Calculated properties

## triclinic Sn2Ge2SSe7 (#1), In substituting for Ge (In_Ge) (next to 6 Se), 1 in 4
r2SCAN+D3(BJ)+SOC results
calculated largest spacing between adjacent energy levels near the Fermi level: 0.295 eV
calculated energy gap between occupied and unoccupied states: 0.000 eV